Calculations on Pd substituting for Pt in CoPtAl2 [P4/mmm] (25% Pd) with PBEsol yield an electronic DOS in a window of about ±0.4 eV centered on the Fermi energy of 0.448 states/eV per atom, an electron spin polarization in an energy window around EF of 3.71 %, a M_tot per cell of 2.737 Bohr magnetons and a largest local spin magnetic moment μ_spin of 0.716 Bohr magnetons.
With PBEsol, we obtain for neutral antisite N on the C sublattice in monoclinic Ti3CN2 [C2/m, #12] (periodic cell with 30 atoms) a mean outward NN displacement Δr around the defect of 0.011 Å and a maximum change in position of a host atom of 0.021 Å.
With LDA, we obtain for a sheet of TaHfSe4 [P2/m] (2 layers) an electronic DOS in a window of about ±0.2 eV centered on the Fermi energy of 0.372 states/eV per atom.
Calculations on orthorhombic TbYAl8 [Imm2, #44] with r2SCAN (remark: doubtful) yield an electronic DOS in a window of about ±0.4 eV centered on the Fermi energy of 0.523 states/eV per atom and an electron spin polarization in an energy window around EF of -47.92 %.
Calculations on rhombohedral InSbTe3 [R3m, #160] with vdW-DF2 (remark: doubtful) yield an electronic DOS in a window of about ±0.2 eV centered on the Fermi energy of 0.165 states/eV per atom.
With PBE, we obtain for orthorhombic Si3C2Ge [C2221, #20] a directionally averaged hole effective mass (harmonic mean) of 0.390 mₑ.
With PBE, we obtain for the (11-20) surface of VCrMo2N4 [P-3m1] (4.2 Å film) (remark: doubtful) an average nearest-neighbour interatomic distance of 1.989 Å, a slab thickness d between the centres of the outermost atoms of 2.707 Å and a shortest interatomic distance d_min of 1.936 Å.
With PBEsol, we obtain for a S dopant on a N site (site 2 of 2) in monoclinic Hf5C2N3 [C2/m, #12] (substituted fraction x = 1/9) a ΔE_sub of 2.06 eV.
Calculations on B19 WIr(100) surface (thickness t = 6.7 Å) with PET-MAD-S 1.6 (machine-learned potential) yield a γ_surf of 2.98 J/m2.
With PBE, we obtain for S substituting for Cl in a sheet of ZrNCl (1 in 8) (remark: doubtful: the moment doesn't fit the electron count, so bands are partly filled on this k-mesh) a M_tot per cell of 0.778 Bohr magnetons and a largest local spin magnetic moment μ_spin of 0.364 Bohr magnetons.
With LDA, we obtain for the neutral Li interstitial in monoclinic Pb5S4Se [C2/m, #12] (30-atom host supercell, chemical potentials taken from the elemental phases) an E_f of -0.34 eV.
With LDA, we obtain for an I dopant on a S site (next to 3 Ta) in hexagonal TaMoS4 [P-6m2, #187] (substituted fraction x = 1/16) an electronic DOS in a window of about ±0.4 eV centered on the Fermi energy of 0.258 states/eV per atom.